First-principles data

formula & space group & theory & result \\
\hline
barium dysprosium telluride BaDy$_2$Te$_4$ & Pnma & r2SCAN+rVV10 & Ba 5p electron count per atom (filled states) 6.0; mean energy of the filled barium 5p states measured from the valence band edge -13.33 eV; Dy 5d electron count per atom (filled states) 1.9; Te 5s electron count per atom (filled states) 1.7; mean energy of the filled tellurium 5s states measured from the valence band edge -10.40 eV; Te 5p electron count per atom (filled states) 4.8 \\
LaSn & Cmcm & r²SCAN & Sn 5p electron count per atom (filled states) 2.8; band center ε_5p − E$_F$ of occupied Sn states -2.09 eV \\
W-Pd-Au compound WPd$_2$Au & P4/mmm & r²SCAN & W 5d electron count per atom (filled states) 4.8; band center ε_5d − E$_F$ of occupied W states -2.97 eV; Pd 4d electron count per atom (filled states) 9.2; band center ε_4d − E$_F$ of occupied Pd states -3.39 eV; Au 5d electron count per atom (filled states) 9.7; band center ε_5d − E$_F$ of occupied Au states -4.25 eV \\
CrNdOSe$_2$ & C2/m & r²SCAN & Se 4p electron count per atom (filled states) 4.6; band center ε_4p − E$_F$ of occupied Se states -3.35 eV \\
(C6H12N10)Cl2 & P-1 & r2SCAN+rVV10 & Cl 3p electron count per atom (filled states) 5.7; mean energy of the filled chlorine 3p states measured from the valence band edge -1.44 eV \\
VPd6Zn5 & Cmmm & r²SCAN & V 3d electron count per atom (filled states) 3.8; band center ε_3d − E$_F$ of occupied V states -1.58 eV; Pd 4d electron count per atom (filled states) 9.5; band center ε_4d − E$_F$ of occupied Pd states -3.37 eV; Zn 3d electron count per atom (filled states) 10; band center ε_3d − E$_F$ of occupied Zn states -7.43 eV \\
cesium calcium cadmium selenide Cs$_2$CaCd$_2$Se$_4$ & C2/m & r2SCAN+rVV10 & Cs 5p electron count per atom (filled states) 6.0; mean energy of the filled cesium 5p states measured from the valence band edge -8.22 eV; Cd 4d electron count per atom (filled states) 10; mean energy of the filled cadmium 4d states measured from the valence band edge -8.09 eV; Se 4p electron count per atom (filled states) 5.3; mean energy of the filled selenium 4p states measured from the valence band edge -1.55 eV \\
Ge$_3$O$_8$Zn$_2$ & P4$_3$32 & r²SCAN & O 2p electron count per atom (filled states) 5.1; mean energy of the filled oxygen 2p states measured from the valence band edge -2.58 eV \\
Ti-Cu-In compound TiCu$_4$In & F$\bar{4}$3m & r²SCAN & Ti 3d electron count per atom (filled states) 2.9; band center ε_3d − E$_F$ of occupied Ti states -1.93 eV; Cu 3d electron count per atom (filled states) 9.7; band center ε_3d − E$_F$ of occupied Cu states -3.52 eV; In 5s electron count per atom (filled states) 1.2; band center ε_5s − E$_F$ of occupied In states -6.82 eV \\
Nd-Rh-Sn compound NdRhSn & P$\bar{6}$2m & r²SCAN & Sn 5p electron count per atom (filled states) 2.7; band center ε_5p − E$_F$ of occupied Sn states -2.67 eV \\
Cu-Zn compound CuZn & Pnma & r²SCAN & Cu 3d electron count per atom (filled states) 9.8; band center ε_3d − E$_F$ of occupied Cu states -3.34 eV; Zn 3d electron count per atom (filled states) 10; band center ε_3d − E$_F$ of occupied Zn states -7.77 eV \\
Pt-Au-In compound PtAu$_2$In$_4$ & P$\bar{1}$ & r²SCAN & Pt 5d electron count per atom (filled states) 9.1; band center ε_5d − E$_F$ of occupied Pt states -3.34 eV; Au 5d electron count per atom (filled states) 9.6; band center ε_5d − E$_F$ of occupied Au states -4.90 eV; In 5s electron count per atom (filled states) 1.3; band center ε_5s − E$_F$ of occupied In states -5.33 eV \\
Au-Zn-Ga compound AuZn$_6$Ga$_{12}$ & R$\bar{3}$ & r²SCAN & Au 5d electron count per atom (filled states) 9.5; band center ε_5d − E$_F$ of occupied Au states -5.31 eV; Zn 3d electron count per atom (filled states) 9.9; band center ε_3d − E$_F$ of occupied Zn states -7.84 eV; Ga 4s electron count per atom (filled states) 1.3; band center ε_4s − E$_F$ of occupied Ga states -6.23 eV \\
La2Al2GeS8 & Cmc21 & r²SCAN & La 5d electron count per atom (filled states) 1.6; La 4f electron count per atom (filled states) 0.2; mean energy of the filled lanthanum 4f states measured from the valence band edge -1.47 eV; Al 3p electron count per atom (filled states) 1.6; Ge 4s electron count per atom (filled states) 1.2; mean energy of the filled germanium 4s states measured from the valence band edge -9.85 eV \\
lanthanum manganese iron germanide LaMnFeGe$_2$ & I$\bar{4}$m2 & r²SCAN & La 5d electron count per atom (filled states) 2.3; band center ε_5d − E$_F$ of occupied La states -2.60 eV; La 4f electron count per atom (filled states) 0.2; band center ε_4f − E$_F$ of occupied La states -1.82 eV; Mn 3d electron count per atom (filled states) 5.6; band center ε_3d − E$_F$ of occupied Mn states -2.93 eV \\
magnesium antimonide MgSb & Pbca & r2SCAN+rVV10 & Sb 5s electron count per atom (filled states) 1.8; mean energy of the filled antimony 5s states measured from the valence band edge -9.29 eV; Sb 5p electron count per atom (filled states) 4.3; mean energy of the filled antimony 5p states measured from the valence band edge -2.50 eV \\
lanthanum platinum oxide La$_3$PtO$_7$ & Cmcm & r²SCAN & La 5d electron count per atom (filled states) 1.1; band center ε_5d − E$_F$ of occupied La states -2.54 eV; La 4f electron count per atom (filled states) 0.2; band center ε_4f − E$_F$ of occupied La states -1.58 eV; Pt 5d electron count per atom (filled states) 7.4; band center ε_5d − E$_F$ of occupied Pt states -4.25 eV \\
Au$_2$CuHf$_2$ScZn$_3$ & Amm2 & r²SCAN & Sc 3d electron count per atom (filled states) 2.0; band center ε_3d − E$_F$ of occupied Sc states -2.07 eV; Hf 5d electron count per atom (filled states) 3.4; band center ε_5d − E$_F$ of occupied Hf states -2.51 eV; Cu 3d electron count per atom (filled states) 9.7; band center ε_3d − E$_F$ of occupied Cu states -3.32 eV \\
Zr-Ru-In compound Zr$_3$Ru$_4$In & R$\bar{3}$m & r²SCAN & Zr 4d electron count per atom (filled states) 2.9; band center ε_4d − E$_F$ of occupied Zr states -2.48 eV; Ru 4d electron count per atom (filled states) 7.4; band center ε_4d − E$_F$ of occupied Ru states -2.12 eV; In 5s electron count per atom (filled states) 1.1; band center ε_5s − E$_F$ of occupied In states -6.39 eV \\
AsCsO$_8$P$_2$ & P$\bar{3}$ & r²SCAN & P 3p electron count per atom (filled states) 1.1; mean energy of the filled phosphorus 3p states measured from the valence band edge -5.26 eV; O 2p electron count per atom (filled states) 5.0; mean energy of the filled oxygen 2p states measured from the valence band edge -2.82 eV \\
C$_{15}$H$_{20}$BrNO$_3$ & P2$_1$ & r2SCAN+rVV10 & N 2p electron count per atom (filled states) 3.1; mean energy of the filled nitrogen 2p states measured from the valence band edge -4.26 eV; Br 4p electron count per atom (filled states) 5.0; mean energy of the filled bromine 4p states measured from the valence band edge -2.48 eV \\
TiRhIrCu & Pmmm & r²SCAN & Cu 3d electron count per atom (filled states) 9.6; band center ε_3d − E$_F$ of occupied Cu states -3.06 eV \\
IrLa$_4$PTe$_2$ & P2/m & r2SCAN+rVV10 & La 5d electron count per atom (filled states) 2.0; La 4f electron count per atom (filled states) 0.2; band center ε_4f − E$_F$ of occupied La states -2.35 eV; Ir 5d electron count per atom (filled states) 8.0; band center ε_5d − E$_F$ of occupied Ir states -2.73 eV; P 3p electron count per atom (filled states) 3.8 \\
Hf5Mn4In & P4/mmm & r²SCAN & In 5p electron count per atom (filled states) 2.4; band center ε_5p − E$_F$ of occupied In states -3.15 eV \\
Sc-Rh-In compound Sc$_3$RhIn$_2$ & Cmmm & r²SCAN & Sc 3d electron count per atom (filled states) 1.8; band center ε_3d − E$_F$ of occupied Sc states -2.00 eV; Rh 4d electron count per atom (filled states) 8.4; band center ε_4d − E$_F$ of occupied Rh states -2.66 eV; In 5s electron count per atom (filled states) 1.2; band center ε_5s − E$_F$ of occupied In states -6.14 eV \\
Li$_6$S$_2$Te & I4/mmm & r²SCAN & Te 5s electron count per atom (filled states) 1.7; mean energy of the filled tellurium 5s states measured from the valence band edge -9.99 eV; Te 5p electron count per atom (filled states) 5.4; mean energy of the filled tellurium 5p states measured from the valence band edge -1.47 eV; S 3p electron count per atom (filled states) 5.4; mean energy of the filled sulfur 3p states measured from the valence band edge -2.26 eV \\
Nb2Co3Ga & P63/mmc & r²SCAN & Nb 4d electron count per atom (filled states) 4.3; band center ε_4d − E$_F$ of occupied Nb states -2.09 eV; Co 3d electron count per atom (filled states) 7.7; band center ε_3d − E$_F$ of occupied Co states -2.87 eV; Ga 4s electron count per atom (filled states) 1.2; band center ε_4s − E$_F$ of occupied Ga states -7.55 eV \\
ordered TiTe$_{1.5}$Se$_{0.5}$ & Pm & r2SCAN+rVV10 & Ti 3d electron count per atom (filled states) 2.8; band center ε_3d − E$_F$ of occupied Ti states -2.55 eV; Te 5s electron count per atom (filled states) 1.8; band center ε_5s − E$_F$ of occupied Te states -11.21 eV; Te 5p electron count per atom (filled states) 4.3; band center ε_5p − E$_F$ of occupied Te states -2.79 eV \\
MnSb2F12 & P-1 & r2SCAN+U+rVV10 & F 2p electron count per atom (filled states) 5.6; mean energy of the filled fluorine 2p states measured from the valence band edge -3.55 eV \\
La-Hf-Ta-Ir compound LaHfTaIr$_2$ & I$\bar{4}$m2 & r²SCAN & Ta 5d electron count per atom (filled states) 3.9; band center ε_5d − E$_F$ of occupied Ta states -2.65 eV; Ir 5d electron count per atom (filled states) 7.9; band center ε_5d − E$_F$ of occupied Ir states -3.44 eV \\
barium yttrium magnesium oxide BaY$_2$MgO$_5$ & Immm & r²SCAN & Ba 5p electron count per atom (filled states) 5.9; mean energy of the filled barium 5p states measured from the valence band edge -11.02 eV; Y 4d electron count per atom (filled states) 1.3; mean energy of the filled yttrium 4d states measured from the valence band edge -2.09 eV; O 2p electron count per atom (filled states) 5.2; mean energy of the filled oxygen 2p states measured from the valence band edge -1.49 eV \\
Sr-Cu-In compound SrCu$_2$In$_4$ & Pnma & r²SCAN & Cu 3d electron count per atom (filled states) 9.7; band center ε_3d − E$_F$ of occupied Cu states -3.20 eV; In 5s electron count per atom (filled states) 1.3; band center ε_5s − E$_F$ of occupied In states -5.42 eV; In 5p electron count per atom (filled states) 2.3; band center ε_5p − E$_F$ of occupied In states -2.93 eV \\